First-principles data

compound & functional & remark & standard deviation over sites of the Fermi level, counted upwards from the conduction band minimum, at which the ion takes two electrons and parts into a neutral O vacancy and a distant ion (charge +1) [eV] \\
\hline
fluorine incorporated in place of oxygen in an amorphous oxide of In, Ga and Zn in the atomic ratio 2:1:1 & HISS & a learned potential made the glass; not checked against measurements & 0.13 \\